Calculated properties

1. SnPb₅S₃Te₃ (space group Cm, No. 8): GGA-PBEsol E_onset (α = 10 μm⁻¹) 1.066 eV, R(589 nm) 61.52 %, refractive index at a wavelength of 589 nm 5.356, extinction coefficient at 589 nm 3.908, refractive index at a wavelength of 193 nm 1.086, extinction coefficient at 193 nm 1.688
2. Ca₄SnTe₅ (space group I4/mmm, No. 139): r²SCAN (remark: doubtful: the k-mesh, or the interpolation on it, may be too coarse) E_onset (α = 10 μm⁻¹) 1.804 eV, R(589 nm) 57.67 %, refractive index at a wavelength of 589 nm 2.102
3. Hg₂Mg₂BeSe₃Te₂ (space group Cm, No. 8): r²SCAN E_onset (α = 10 μm⁻¹) 2.324 eV, R(589 nm) 26.03 %, refractive index at a wavelength of 589 nm 3.033, extinction coefficient at 589 nm 0.372, refractive index at a wavelength of 193 nm 2.120, extinction coefficient at 193 nm 1.959
4. SnGeO3 (space group R-3): LDA E_onset (α = 10 μm⁻¹) 2.953 eV, R(589 nm) 17.19 %, refractive index at a wavelength of 589 nm 2.417, extinction coefficient at 589 nm 0.000, refractive index at a wavelength of 193 nm 2.068, extinction coefficient at 193 nm 0.805
5. SrBiCuS₃ (space group Cmcm, No. 63): DD-RSH-CAM E_onset (α = 10 μm⁻¹) 3.169 eV, R(589 nm) 24.02 %, refractive index at a wavelength of 589 nm 2.923, extinction coefficient at 589 nm 0.000, refractive index at a wavelength of 193 nm 2.253, extinction coefficient at 193 nm 2.625
6. Sn11Si (space group C2): HSE06 E_onset (α = 10 μm⁻¹) 1.065 eV, R(589 nm) 61.65 %, refractive index at a wavelength of 589 nm 5.555, extinction coefficient at 589 nm 3.868, refractive index at a wavelength of 193 nm 0.699, extinction coefficient at 193 nm 2.313
7. Ga₃NP₂ (space group I4̄m2, No. 119): SCAN+rVV10 E_onset (α = 10 μm⁻¹) 2.224 eV, R(589 nm) 30.38 %, refractive index at a wavelength of 589 nm 3.412, extinction coefficient at 589 nm 0.373, refractive index at a wavelength of 193 nm 2.050, extinction coefficient at 193 nm 2.992
8. CdMgZn₃O₅ (space group P1, No. 1): HSE06 E_onset (α = 10 μm⁻¹) 3.088 eV, R(589 nm) 11.54 %, refractive index at a wavelength of 589 nm 2.029, extinction coefficient at 589 nm 0.000, refractive index at a wavelength of 193 nm 1.874, extinction coefficient at 193 nm 0.394
9. TeSe₂O₆ (space group P2₁/c, No. 14): GGA-PBEsol E_onset (α = 10 μm⁻¹) 2.423 eV, R(589 nm) 24.09 %, refractive index at a wavelength of 589 nm 2.920, extinction coefficient at 589 nm 0.149, refractive index at a wavelength of 193 nm 1.748, extinction coefficient at 193 nm 1.378
10. ordered Hf₀.₅Zr₀.₅S₂ (space group C2/c, No. 15): HSE06+D3 E_onset (α = 10 μm⁻¹) 2.756 eV, R(589 nm) 25.46 %, refractive index at a wavelength of 589 nm 3.037, extinction coefficient at 589 nm 0.000, refractive index at a wavelength of 193 nm 2.766, extinction coefficient at 193 nm 1.654
11. ZrTi2Pd3GeSi2 (space group Cm): r²SCAN E_onset (α = 10 μm⁻¹) 1.639 eV, R(589 nm) 57.82 %, refractive index at a wavelength of 589 nm 5.658, extinction coefficient at 589 nm 3.053, refractive index at a wavelength of 193 nm 1.676, extinction coefficient at 193 nm 2.670
12. K₃AgH₄ (space group Imm2, No. 44): EV93 E_onset (α = 10 μm⁻¹) 3.055 eV, R(589 nm) 11.51 %, refractive index at a wavelength of 589 nm 2.027, extinction coefficient at 589 nm 0.000, refractive index at a wavelength of 193 nm 1.322, extinction coefficient at 193 nm 0.860
13. In5P3S3 (space group Pmm2): r²SCAN E_onset (α = 10 μm⁻¹) 2.712 eV, R(589 nm) 25.82 %, refractive index at a wavelength of 589 nm 3.045, extinction coefficient at 589 nm 0.239, refractive index at a wavelength of 193 nm 1.810, extinction coefficient at 193 nm 2.116
14. In2S3 (space group Cc): HSE03 E_onset (α = 10 μm⁻¹) 3.497 eV, R(589 nm) 18.65 %, refractive index at a wavelength of 589 nm 2.521, extinction coefficient at 589 nm 0.000, refractive index at a wavelength of 193 nm 2.357, extinction coefficient at 193 nm 1.790; vs expt.: In2S3 (γ, P-3m1): refractive index 3.06 (300 K, As-doped)
15. Sn4Hg2Se3Te3 (space group Pm): PBE0-1/3 E_onset (α = 10 μm⁻¹) 2.169 eV, R(589 nm) 46.25 %, refractive index at a wavelength of 589 nm 5.237, extinction coefficient at 589 nm 0.272, refractive index at a wavelength of 193 nm 1.181, extinction coefficient at 193 nm 2.012
16. SbAsSSe2 (space group Cm): rMS-RPBEl E_onset (α = 10 μm⁻¹) 1.310 eV, R(589 nm) 52.92 %, refractive index at a wavelength of 589 nm 4.986, extinction coefficient at 589 nm 2.556, refractive index at a wavelength of 193 nm 1.042, extinction coefficient at 193 nm 1.678
17. RaAg₂SiS₄ (space group I222, No. 23): HSE06 E_onset (α = 10 μm⁻¹) 3.830 eV, R(589 nm) 19.25 %, refractive index at a wavelength of 589 nm 2.564, extinction coefficient at 589 nm 0.000, refractive index at a wavelength of 193 nm 2.657, extinction coefficient at 193 nm 1.648
18. ordered Sn₀.₁₂₅Ge₀.₂₅Si₀.₆₂₅ (space group I4̄2m, No. 121): optB88-vdW E_onset (α = 10 μm⁻¹) 1.772 eV, R(589 nm) 48.34 %, refractive index at a wavelength of 589 nm 5.221, extinction coefficient at 589 nm 1.312, refractive index at a wavelength of 193 nm 0.772, extinction coefficient at 193 nm 2.390
19. CsKAs₂F₈ (space group C2, No. 5): r²SCAN E_onset (α = 10 μm⁻¹) 5.512 eV, R(589 nm) 4.545 %, refractive index at a wavelength of 589 nm 1.542, extinction coefficient at 589 nm 0.000, refractive index at a wavelength of 193 nm 1.644, extinction coefficient at 193 nm 0.096
20. Ca4GeTe5 (space group I4): r²SCAN E_onset (α = 10 μm⁻¹) 2.357 eV, R(589 nm) 29.77 %, extinction coefficient at 589 nm 0.008, refractive index at a wavelength of 193 nm 1.576, extinction coefficient at 193 nm 2.006
21. Rh₂BiPS₂ (space group P2₁, No. 4): HSE06 E_onset (α = 10 μm⁻¹) 1.817 eV, R(589 nm) 47.52 %, refractive index at a wavelength of 589 nm 5.085, extinction coefficient at 589 nm 1.317, refractive index at a wavelength of 193 nm 1.954, extinction coefficient at 193 nm 2.150
22. SrCa₃Zr₄O₁₂ (space group Pm, No. 6): GGA-PBEsol E_onset (α = 10 μm⁻¹) 4.362 eV, R(589 nm) 15.04 %, refractive index at a wavelength of 589 nm 2.267, extinction coefficient at 589 nm 0.000, refractive index at a wavelength of 193 nm 2.172, extinction coefficient at 193 nm 1.540
23. AlIn₂Ga₃PAs₅ (space group R3, No. 146): HSE06 E_onset (α = 10 μm⁻¹) 2.649 eV, R(589 nm) 30.34 %, refractive index at a wavelength of 589 nm 3.440, extinction coefficient at 589 nm 0.196, refractive index at a wavelength of 193 nm 1.762, extinction coefficient at 193 nm 2.839
24. Heusler TiFe₂Sn (space group Fm3̄m, No. 225): mBEEF E_onset (α = 10 μm⁻¹) 1.423 eV, R(589 nm) 59.98 %, refractive index at a wavelength of 589 nm 6.046, extinction coefficient at 589 nm 3.283, refractive index at a wavelength of 193 nm 1.934, extinction coefficient at 193 nm 1.944